Simulation summary

When an O atom (bonded to 2 In and 1 Zn; 3.01 Å from the defect) at interstitial H (charge +1; as a hydroxyl; nearest metals Zn at 2.5 Å, Zn at 2.7 Å, Zn at 2.8 Å, In at 2.9 Å and Ga at 3.6 Å) in amorphous In-Ga-Zn oxide (In:Ga:Zn = 4:2:3) is calculated with HSE06 on r²SCAN geometries (remark: such values missed their lab check; a learned potential made the glass), the NQCC C_Q for ¹⁷O is 6.31 MHz. We ran RPBE on rescaled r²SCAN geometries on one Ar atom captured by the Al monovacancy in cubic NiAl (Pm-3m, #221) (argon with 8 Ni and 6 Al in its coordination shell) (remark: not checked against measurements; the small cell strains the interstitial, raising its energy; the lone vacancy reconstructs, with one Ni atom moved from its own site to a site of Al) and found that its vacancy trapping energy of interstitial argon neglecting zero-point energy (positive when trapping is favorable) is 5.19 eV and its Ar–vacancy binding energy (relative to interstitial Ar, positive for attraction, with r2SCAN ZPE correction) is 5.21 eV. We ran RPBE on lattice diffusion of P in fcc Cu (remark: the same calculation in r2SCAN missed its lab check) and found that its energy difference between substitutional P and the most stable state of P there is 0.00 eV, its relative energy of the substitutional P–vacancy pair on Cu sites, referenced to the most stable P state there is 0.78 eV and its energy of the P interstitial/interstitialcy relative to the lowest-energy P configuration there is 1.87 eV. When tricarbonyl(2,3-dimethylbutadiene)ruthenium adsorbed on a full inhibitor layer of acetic acid (bound by AcOH + OH* → C2H3O2* + H2O; 3.4 per nm²), less one molecule per cell, on amorphous SiO$_2$ with 4.1 OH per 100 Å² of surface (supercell area 1.45 nm², p$_{gas}$ = 10 Pa) is calculated with transition-state theory on rev-vdW-DF2//r²SCAN+rVV10 (remark: not checked against measurements; one patch of a glass that a learned potential made; the slab has a lower form; with estimated vibrations), the log10 of the equilibrium fractional coverage by the intact molecule at 250 °C, ignoring reactions is -9.1. When a Hf atom (bonded to 4 Cl) of gaseous hafnium tetrachloride (HfCl4) (free gas-phase molecule) is calculated with r²SCAN ΔSCF on r²SCAN+rVV10 geometries (remark: its lab check passed, but lacked some of these elements; its calibration, in a metal, may not carry over; less sure for a transition metal in a compound), the vacuum-referenced Hf 4f7/2 core-level binding energy calibrated against one experimental peak is 24.27 eV. When a bilayer of WSSe (Se-W-S from the bottom) on WSSe (S-W-Se from the bottom) sliding from AbA BaB to AbA CbC stacking (sites labeled bottom to top, uppercase for anions and lowercase for cations) is calculated with r²SCAN+rVV10 (remark: not checked against measurements), the lattice constant (fixed at the monolayer value) is 3.237 Å, the magnitude of the electrostatic potential step across a lone WSSe layer on this lattice is 0.716 V, the interlayer E$_b$ (AbA BaB) is 22.20 meV/Å^2, the interlayer sliding barrier starting from the AbA BaB configuration is 27.69 meV per unit cell, the area-normalized sliding barrier from the AbA BaB state is 3.052 meV/Å^2 and the sliding barrier ΔE from the AbA CbC state is 1.94 meV per unit cell. We ran DFT (PBEsol) on Al-substituted rutile TiO$_2$ (8-f.u. supercell, 2 Al_Ti, 1 oxygen vacancy) ((110) film, biaxial strain ε = 0%, minimum-energy configuration among those sampled, Cm space group, ideal rutile coordinates with a ≤ b) (remark: the same calculation in PBEsol on the r2SCAN+rVV10 structure missed its lab check) and found that its aa component of the electronic dielectric tensor is 5.51, its optical dielectric constant along the b axis is 5.51 and its clamped-ion dielectric constant in the c direction is 6.46. We ran r²SCAN+rVV10 on cobalt-doped tetragonal ZrO$_2$ (space group P42/nmc) with Co on 9.38% of its cation sites and compensating vacancies on 4.69% of its O sites (no applied stress, one SQS realization with cell contents Zr$_{29}$Co$_3$O$_{61}$) and found that its average volume per cation is 33.11 Å3 and its total magnetic moment of the cell (spin only, ferromagnetic initialization) is 9 μ_B. We ran r²SCAN-D4//ωB97X-D3(BJ) on the gas-phase dissociation MoCl(NCMe) → Mo(NCMe) + Cl (NCMe: acetonitrile) (remark: not checked against measurements; a ground state's spin is unsure) and found that its bond strength (BDE, 0 K) is 4.51 eV. When Ta(NH$_3$)Br_ad on N-term. ε-TaN(10-11) is calculated with r²SCAN+rVV10//rev-vdW-DF2 (remark: the same calculation in rev-vdW-DF2 missed its lab check), the energy of formation from Ta(s), HBr(g), NH$_3$(g) and H$_2$(g) is -2.96 eV. When interstitial C at the coincidence interface of NiAl(110) with bcc Ta(110) (A = 0.70 nm² per solute, coincidence lattice of 2:3 surface meshes, azimuthal rotation 0°, Ta strained by 0.1% and 0.1%) is calculated with DFT (PBEsol) (remark: not checked against measurements; an idealized interface, with no sites tried inside the Ta), the E$_{seg}$ at the most stable site, relative to a bulk NiAl interstitial site (negative = bound) is -3.55 eV. When a B$_{\mathrm{i}}$ center in monoclinic HfO$_2$ (charge -2, spin 1/2, about C1 symmetry, nucleus: Hf with 7 O at 2.03 to 2.29 Å and 1 B at 2.55 Å, 2.55 Å from the atom with the most spin) is calculated with DD-PBE0 on HSE06 geometries (remark: hardly checked against measurements for such a metal; this charge is never the stable one; the orbital term is left out, and may be large; the isotropic part lacks core polarization), the isotropic hyperfine coupling constant of ¹⁷⁷Hf is -4.00 MHz and the ¹⁷⁷Hf anisotropic hyperfine parameter b (A∥ = a + 2b) is 4.22 MHz. We ran rev-vdW-DF2 on the band of the bend of OH bonded to two Al (the 2nd highest in wavenumber of 3 such; 2 modes per cell) at the reacting site before the step O-H* + HfI4 → O-HfI3* + HI on hydroxylated (0001) surface of α-Al$_2$O$_3$ at a bridging OH coverage of 15.3 nm⁻² (in-plane cell area of 1.4 nm²) (remark: such values missed their lab check in r2SCAN+rVV10; less sure, as it couples to atoms that were held) and found that its intensity-weighted band centre (harmonic) is 790 cm⁻¹. When an O atom (bonded to 3 In and 1 Zn; 2.75 Å from the defect) at an O vacancy (charge 0; the missing O was bonded to 2 In and 2 Zn; nearest metals In at 1.7 Å, Zn at 1.8 Å, In at 2.4 Å, Ga at 3.0 Å and Zn at 3.5 Å) in a-InGaZnO$_4$ is calculated with LAK on r²SCAN geometries (remark: such values missed their lab check; a learned potential made the glass; includes a lasting rearrangement of the glass), the NQCC C_Q for ¹⁷O is 3.54 MHz. We ran r²SCAN+rVV10 on wurtzite Al$_{0.67}$Sc$_{0.33}$N co-doped with Mg on 4.17% of cation sites and O on 4.17% of anion sites (zero stress, one Al$_{30}$Sc$_{16}$Mg$_2$N$_{46}$O$_2$ SQS supercell, coherent switching path through the planar layered-hexagonal structure) and found that its half the switched polarization along c is 104.1 μC/cm2, its mean displacement of the anion sublattice relative to the cation sublattice is 1.007 Å and its mean effective charge of an anion over its switching displacement is -2.98 e. We ran PBE0-D3(BJ)//ωB97X-D3(BJ) on the gas-phase ion-pair formation e⁻ + CF3CH2CH3 → CF3⁻ + C2H5⁺ + e⁻ (parent molecule: 1,1,1-trifluoropropane) (remark: not checked against measurements) and found that its thermodynamic threshold (T = 0 K) is 10.79 eV.